Al5W in P6_322 (0.2 atomic percent excess aluminum) was studied in PBEsol + transition-state theory with r²SCAN vibrations (remark: the same calculation in r2SCAN missed its lab check on diffusion in compounds; a lower path may exist), where its diffusion activation energy Q of Al in the c direction at 300 °C (net atomic transport, not tracer) equals 2.43 eV, its log10 of the mass-transport (non-tracer) diffusion coefficient of Al along the c axis in cm²/s at 100 °C equals -33.4, its log10 of the mass-transport (non-tracer) diffusion coefficient of Al along the c axis in cm²/s at 300 °C equals -22.0 and its log10 of the mass-transport (non-tracer) diffusion coefficient of Al along the c axis in cm²/s at 400 °C equals -18.8.

Al8Mo3 in C2/m (0.2 at.% excess Mo, cell with β = 101°) was studied in RPBE + transition-state theory with r²SCAN vibrations (remark: the same calculation in r2SCAN missed its lab check on diffusion in compounds; a lower path may exist), where its diffusion activation energy Q of Al in the c direction at 300 °C (net atomic transport, not tracer) equals 2.51 eV, its log10 of the mass-transport (non-tracer) diffusion coefficient of Al along the c axis in cm²/s at 100 °C equals -36.9, its log10 of the mass-transport (non-tracer) diffusion coefficient of Al along the c axis in cm²/s at 300 °C equals -25.1 and its log10 of the mass-transport (non-tracer) diffusion coefficient of Al along the c axis in cm²/s at 400 °C equals -21.8.

ScAl in Pm-3m (0.2 atomic percent excess scandium) was studied in PBEsol + transition-state theory with r²SCAN vibrations (remark: the same calculation in r2SCAN missed its lab check on diffusion in compounds; a lower path may exist), where its Arrhenius activation energy of the Al net-transport diffusion coefficient (not the tracer one) at 300 °C equals 2.48 eV, its log₁₀ of the Al diffusivity for net mass transport (not the tracer diffusivity) in cm²/s at 100 °C equals -34.9, its log₁₀ of the Al diffusivity for net mass transport (not the tracer diffusivity) in cm²/s at 300 °C equals -23.6 and its log₁₀ of the Al diffusivity for net mass transport (not the tracer diffusivity) in cm²/s at 400 °C equals -20.3.

Ni2Al3 in P-3m1 (0.2 atomic percent excess nickel) was studied in PBEsol + transition-state theory with r²SCAN vibrations (remark: the same calculation in r2SCAN missed its lab check on diffusion in compounds; leaves out a mechanism that could be faster; a lower path may exist), where its local Arrhenius slope −kB ∂ln D/∂(1/T) at 300 °C for net-transport, non-tracer D of Al within the basal plane equals 3.18 eV, its common logarithm of the basal-plane net-transport diffusivity (not the tracer value) of aluminum in cm²/s at 100 °C equals -45.3, its common logarithm of the basal-plane net-transport diffusivity (not the tracer value) of aluminum in cm²/s at 300 °C equals -30.4 and its common logarithm of the basal-plane net-transport diffusivity (not the tracer value) of aluminum in cm²/s at 400 °C equals -26.2.